Simulation summary

## Ge1 Si7 (space group R3, rhombohedral)
GFN1-xTB (tight binding) results
electronic DOS in a window of about ±0.4 eV centered on the Fermi energy: 0.231 states/eV per atom

## Mo3 N4 Ti1 (space group P6̄m2, hexagonal), sulfur substituting for nitrogen (SN) (next to 3 Mo and 3 Ti), 6.25% S-doped
GGA-PBE results
electronic DOS in a window of about ±0.4 eV centered on the Fermi energy: 0.403 states/eV per atom